{"compound": "chalcopyrite ZnSnP2", "space_group": "I-42d, tetragonal", "method": "HSE06", "calculated E_gap [eV]": 1.68, "experimental value": "band gap 1.66 eV (298 K, direct)"}
{"compound": "Cd2TeSe", "space_group": "P-4m2, tetragonal", "method": "an optimally tuned hybrid (PBE-based)", "tuned SR EXX fraction [%]": 34.3, "WF spread Ω for the orbital used to tune the hybrid [Å²]": 3.44}